1. clean Mo(110) surface, reaction MoCl5 → MoCl4* + Cl* at a full inhibitor layer of 1-hexene (bound by BuCHCH2 → C6H11* + ½ H2; 0.7 per nm²), 1.54 nm² supercell: rev-vdW-DF2//r²SCAN+rVV10 (remark: not checked against measurements; other bonds change too) reaction energy (from the separated reactants to the adsorbed products) -9.53 eV
2. elementary step OH* → H* + O* on I/Ru(0001) (I precoverage 5.9 nm⁻²), surface cell area 1.02 nm²: rev-vdW-DF2 (remark: not checked against measurements) reaction energy (each species adsorbed separately) -0.22 eV
3. methylated amorphous SiO2 (a model of SiOCH), with 2.8 Si-CH3 and 1.4 OH per nm², reaction PhSH → SPh* + H* (by S-H scission, opening one of the surface's Si-O bonds; PhSH = benzenethiol), 1.45 nm² cell: ωB97M-V//r²SCAN+rVV10 (remark: not checked against measurements; one patch of a glass that a learned potential made; the slab may have a lower form) reaction energy (from the separated reactants to the adsorbed products) -1.25 eV
4. the reaction (MeCp)* + O* → cyclo[C(CH2)CHCHCHCH]* + OH* on Rh(111): rev-vdW-DF2 (remark: not checked against measurements) reaction energy (each species adsorbed separately) -0.13 eV